{"compound": "carbon dangling bond (three silicon neighbors) with added fluorine near the interface between SiO2 and the (11-20) face of 4H-SiC", "system": "0.9 Å from interface 2, 4H-SiC side", "method": "HSE", "remark": "one site in one model; shallow levels aren't counted; a lower structure may be missing; the passivant doesn't stay bonded at the defect; the defect moves or rebonds away from this site; its rebonding leaves an atom further out short of a bond; its depth differs with its charge", "stable charge state at the VBM of 4H-SiC [e]": 0.00, "thermodynamically stable charge state with the Fermi level at the 4H-SiC CBM [e]": -2}